Calculated properties

* RuAl (Pm-3m), free-standing 0.98 nm diameter [110] nanowire, 24 atoms per repeat, as Al12Ru12: PBEsol on rescaled r2SCAN geometries (remark: this method missed its lab check on elements' work functions) work function 4.48 eV
* overlayer of CN on the Mo/N-terminated (001) surface of β-Mo2N, 1.08 nm² cell: rev-vdW-DF2 (remark: the surface itself rearranges) surface work function at 10.2 adsorbates/nm² 8.07 eV, average net Bader charge on each adsorbate at 10.2 nm^-2 -0.87 e, surface work function at 11.1 adsorbates/nm² 8.65 eV, average net Bader charge on each adsorbate at 11.1 nm^-2 -0.82 e, surface work function at 13.0 adsorbates/nm² 8.70 eV, average net Bader charge on each adsorbate at 13.0 nm^-2 -0.82 e
* initially bare Cu(111), after adsorbing 1.5 O per nm², 0.66 nm² cell: rev-vdW-DF2//r2SCAN+rVV10 (remark: r2SCAN+rVV10 missed its lab check on level shifts) work function Φ 5.36 eV, ΔWF vs. unmodified surface 0.30 eV
* W(110) slab, initially bare, with Cl surface coverage of 10.6 atoms per square nanometre, 0.85 nm² cell: rev-vdW-DF2//r2SCAN+rVV10 (remark: r2SCAN+rVV10 missed its lab check on level shifts) work function Φ 5.13 eV, ΔWF vs. unmodified surface 0.13 eV
* atomic oxygen adsorbed as a layer on Co/Si-terminated CoSi2(110), 1.21 nm² cell: rev-vdW-DF2 (remark: the surface itself rearranges; at best metastable in rev-vdW-DF2; lies above a mixture of thinner and denser layers in rev-vdW-DF2; the program warned about an electronic state; may be far too high, as forms that rebuild the surface were set aside) surface work function at 18.1 adsorbates/nm² 5.86 eV, average net Bader charge on each adsorbate at 18.1 nm^-2 -1.53 e
* initially bare Al(111), after adsorbing 14.5 S per nm², 0.83 nm² cell: rev-vdW-DF2//r2SCAN+rVV10 (remark: a rebuilt layer, which a real surface needn't reach; r2SCAN+rVV10 missed its lab check on level shifts) work function Φ 4.24 eV, ΔWF vs. unmodified surface 0.00 eV
* NiSi (Pnma, #62), free-standing (001) slab, 0.84 nm thick,, 12 atomic layers, both faces Si-terminated and cut 0.59 Å above the next Ni layer: r²SCAN (remark: this method missed its lab check on elements' work functions) work function 4.49 eV
* pseudomorphic Ti on Fe(100), 3 monolayers: r2SCAN+rVV10 work function Φ 4.09 eV, nearest-neighbor distance from the first layer to substrate Fe 2.59 angstrom, abs(m_s) per atom in the topmost layer, Hirshfeld partitioning 0.79 μ_B, d-band center of the top layer relative to the Fermi level 1.16 eV
* RhSi (P213, #198), unsupported Ø 0.46 nm nanowire with [100] axial orientation, made, 6 atoms per repeat, as Rh3Si3: RPBE on rescaled r2SCAN geometries (remark: this method missed its lab check on elements' work functions; partly reconstructed from the ideal cut) work function 4.36 eV
* NbAs (I41md), free-standing 0.59 nm thick (001) film, 4 atomic layers, unlike faces with the top one Nb-terminated, with 8.3 F atoms/nm² adsorbed in an ordered layer on the top face: RPBE on rescaled r2SCAN geometries (remark: this method missed its lab check on elements' work functions) mean work function φ (upper and lower surfaces) 5.21 eV
* bare Ru(0001), inhibitor layer of acetic acid (bound by AcOH → C2H3O2* + ½ H2), 1.57 nm² cell, 0.6 molecules per nm²: r2SCAN+rVV10 work function Φ 4.72 eV
* adlayer of RuCp on Ru/Si-terminated CsCl-type RuSi(110), 0.97 nm² cell: rev-vdW-DF2 (remark: lies above a mixture of thinner and denser layers in rev-vdW-DF2) surface work function at 2.1 adsorbates/nm² 3.88 eV, average net Bader charge on each adsorbate at 2.1 nm^-2 -0.16 e
* TaAs (I41md, #109), unsupported Ø 1.01 nm nanowire with [100] axial orientation, made, 16 atoms per repeat, as Ta8As8: RPBE on rescaled r2SCAN geometries (remark: this method missed its lab check on elements' work functions; partly reconstructed from the ideal cut) work function 4.15 eV
* isolated Y atom on suspended graphene with a 555-777 reconstructed double vacancy, where it lands, in a periodic sheet of 70 atoms: r2SCAN+rVV10 (remark: an electronic state is unsure) vacuum level on the atom's side minus Fermi level 3.32 eV
* pseudomorphic Ti on Ag(110), 1 monolayer: r2SCAN+rVV10 work function Φ 3.81 eV, nearest-neighbor distance from the first layer to substrate Ag 2.81 angstrom, net Bader charge per atom of the first layer 0.87 e, abs(m_s) per atom in the topmost layer, Hirshfeld partitioning 1.82 μ_B, d-band center of the top layer relative to the Fermi level 0.84 eV
* initially bare NiAl(110), after adsorbing 1.1 Br per nm², 0.92 nm² cell: r2SCAN+rVV10 (remark: this method missed its lab check on level shifts) work function Φ 4.75 eV, ΔWF vs. unmodified surface -0.13 eV
* Cp/RhAl(110) (Al/Rh-terminated), 1.01 nm² cell: rev-vdW-DF2 (remark: a forced packing, past saturation) surface work function at 5.9 adsorbates/nm² 4.27 eV, average net Bader charge on each adsorbate at 5.9 nm^-2 -0.39 e
* In adatom on free-standing 1L 1H-TaS2 with one V_Ta point defect, where it lands, in a periodic sheet of 47 atoms: rev-vdW-DF2 vacuum level on the atom's side minus Fermi level 5.36 eV
* an adlayer of CH3 on Ni-terminated δ-Ni2Si(100) (axes b < a < c), 1.05 nm² cell: rev-vdW-DF2 (remark: the surface itself rearranges; at best metastable in rev-vdW-DF2; may be far too high, as forms that rebuild the surface were set aside) surface work function at 12.4 adsorbates/nm² 4.31 eV, average net Bader charge on each adsorbate at 12.4 nm^-2 -0.42 e
* adlayer of HfCp on Si-terminated HfSi(210) (axes b < c < a), 1.07 nm² cell: rev-vdW-DF2 (remark: lies above a mixture of thinner and denser layers in rev-vdW-DF2) surface work function at 1.9 adsorbates/nm² 3.41 eV, average net Bader charge on each adsorbate at 1.9 nm^-2 0.38 e
* CO-covered Co/Si-terminated CoSi(100), 1.17 nm² cell: rev-vdW-DF2 surface work function at 11.9 adsorbates/nm² 5.91 eV, average net Bader charge on each adsorbate at 11.9 nm^-2 -0.35 e
* Cd adatom on free-standing 1L 1H-TaS2 with one V_Ta point defect, where it lands, in a periodic sheet of 47 atoms: rev-vdW-DF2 vacuum level on the atom's side minus Fermi level 6.12 eV
* NH2* on Si-terminated IrSi(011) (axis setting b < a < c), 1.57 nm² cell: rev-vdW-DF2 surface work function at 0.6 adsorbates/nm² 4.72 eV, average net Bader charge on each adsorbate at 0.6 nm^-2 -0.71 e, surface work function at 2.5 adsorbates/nm² 4.25 eV, average net Bader charge on each adsorbate at 2.5 nm^-2 -0.68 e, surface work function at 5.1 adsorbates/nm² 3.82 eV, average net Bader charge on each adsorbate at 5.1 nm^-2 -0.70 e
* atomic chlorine adsorbed as a layer on Hf/N-terminated HfN(100), 1.03 nm² cell: rev-vdW-DF2 (remark: the surface itself rearranges; at best metastable in rev-vdW-DF2; a forced packing, past saturation; the program warned about an electronic state) surface work function at 12.7 adsorbates/nm² 5.65 eV, average net Bader charge on each adsorbate at 12.7 nm^-2 -0.54 e
* B adatom overlayer on Mo(110), 1.12 nm² cell: rev-vdW-DF2 surface work function at 0.9 adsorbates/nm² 4.99 eV, average net Bader charge on each adsorbate at 0.9 nm^-2 -0.70 e, surface work function at 5.3 adsorbates/nm² 5.24 eV, average net Bader charge on each adsorbate at 5.3 nm^-2 -0.39 e, surface work function at 10.7 adsorbates/nm² 4.85 eV, average net Bader charge on each adsorbate at 10.7 nm^-2 -0.28 e
* Os (P63/mmc, #194), free-standing (0001) slab, 4.97 nm thick,, 23 atomic layers: PBEsol on rescaled r2SCAN geometries (remark: this method missed its lab check on elements' work functions) work function 5.45 eV
* TiSi2 (Fddd, #70), unsupported Ø 0.95 nm nanowire with [010] axial orientation, made, with a the shortest axis and c the longest, 42 atoms per repeat, as Ti14Si28: r²SCAN (remark: this method missed its lab check on elements' work functions; partly reconstructed from the ideal cut) work function 3.91 eV
* MoP (P-6m2, #187), unsupported Ø 0.95 nm nanowire with [2-1-10] axial orientation, made, 16 atoms per repeat, as Mo8P8: RPBE on rescaled r2SCAN geometries (remark: this method missed its lab check on elements' work functions) work function 4.32 eV
* TiAl (P4/mmm, #123), unsupported Ø 0.76 nm nanowire with [110] axial orientation, made, indices of the four-atom cell, 8 atoms per repeat, as Al4Ti4: RPBE on rescaled r2SCAN geometries (remark: this method missed its lab check on elements' work functions) work function 3.96 eV
* pseudomorphic Re film on Nb(100), 1 monolayer: r2SCAN+rVV10 work function Φ 4.22 eV, nearest-neighbor distance from the first layer to substrate Nb 2.63 angstrom, net Bader charge per atom of the first layer -0.88 e, abs(m_s) per atom in the topmost layer, Hirshfeld partitioning 0.00 μ_B, d-band center of the top layer relative to the Fermi level -0.21 eV
* pseudomorphic Ir film on Al(111), 3 monolayers: r2SCAN+rVV10 work function Φ 5.58 eV, nearest-neighbor distance from the first layer to substrate Al 2.54 angstrom, abs(m_s) per atom in the topmost layer, Hirshfeld partitioning 0.00 μ_B, d-band center of the top layer relative to the Fermi level -2.13 eV
* CH3-covered Al/Co-terminated CoAl(110), 0.91 nm² cell: rev-vdW-DF2 surface work function at 6.6 adsorbates/nm² 4.19 eV, average net Bader charge on each adsorbate at 6.6 nm^-2 -0.46 e, surface work function at 7.7 adsorbates/nm² 4.26 eV, average net Bader charge on each adsorbate at 7.7 nm^-2 -0.42 e, surface work function at 8.8 adsorbates/nm² 4.28 eV, average net Bader charge on each adsorbate at 8.8 nm^-2 -0.42 e